Calculated properties

Cr2GaV3 (11-21) surface (space group P-3m1), NM calculation; DFT-PBEsol; surface energy: 3.00 J/m²